Calculated properties

We ran DD-PBE0 on HSE06 geometries on a carbon self-interstitial next to substitutional boron on the carbon site (C$_{i}$–B$_{C}$) in 4H-SiC (4H polytype, charge 0, spin 1/2, on the quasi-cubic site of C, about Cs symmetry, nucleus: Si with 3 C at 1.86 to 1.88 Å and 1 B at 1.90 Å, 2.56 Å from the atom with the most spin) (remark: this charge is never the stable one; the isotropic part lacks core polarization) and found that its ²⁹Si isotropic hf coupling (A$_{xx}$ + A$_{yy}$ + A$_{zz}$)/3 is -142 MHz and its anisotropic ²⁹Si hyperfine constant b (A∥ = a + 2b) is -13.0 MHz. We ran PBEsol on HSE06 geometries on hydrogen at an interstitial site (H$_{i}$) in diamond cubic Si (space group Fd$\bar{3}$m) (charge 0, spin 1/2, about D3d symmetry, nucleus: Si with 4 Si at 2.36 Å, 6.64 Å from the atom with the most spin, mean of 2 alike) (remark: this charge is never the stable one; probably depends on the cell's size; the isotropic part lacks core polarization) and found that its ²⁹Si isotropic hf coupling (A$_{xx}$ + A$_{yy}$ + A$_{zz}$)/3 is -9.82 MHz and its anisotropic ²⁹Si hyperfine constant b (A∥ = a + 2b) is -0.04 MHz. When substitutional aluminum on the silicon site (AlSi) in beta-Si$_{3}$N$_{4}$ (space group P6$_{3}$/m) (charge 0, spin 1/2, about Cs symmetry, nucleus: Si with 4 N at 1.73 to 1.74 Å, 4.25 Å from the atom with the most spin, mean of 2 alike) is calculated with r²SCAN on HSE06 geometries (remark: the isotropic part lacks core polarization), the ²⁹Si isotropic hf coupling (A$_{xx}$ + A$_{yy}$ + A$_{zz}$)/3 is 1.77 MHz and the anisotropic ²⁹Si hyperfine constant b (A∥ = a + 2b) is -0.13 MHz. We ran DFT-HSE06 on substitutional gold on the silicon site (AuSi) in quartz (SiO$_{2}$) (space group P3$_{2}$21) (charge -2, spin 1/2, about C1 symmetry, nucleus: Si with 4 O at 1.56 to 1.65 Å, 3.35 Å from the atom with the most spin) (remark: the isotropic part lacks core polarization) and found that its ²⁹Si isotropic hf coupling (A$_{xx}$ + A$_{yy}$ + A$_{zz}$)/3 is -5.80 MHz and its anisotropic ²⁹Si hyperfine constant b (A∥ = a + 2b) is -1.98 MHz.